Simulation summary

[Mg(C6H4O2)(OH)(H2O)2]⁻(aq), trigonal bipyramidal, singlet, ligand bound by 2 phenolic O; ligand, in any protonation state: catecholate
functional: B3LYP-D4/C-PCM with no outer waters
shortest bond length from Mg to the ligand's phenolic O: 2.000 Å
longest bond length from Mg to the ligand's phenolic O: 2.030 Å
bond distance between magnesium and the hydroxyl oxygen: 1.949 Å
shortest Mg–Ow bond distance: 2.095 Å
largest Mg–Ow bond distance: 2.143 Å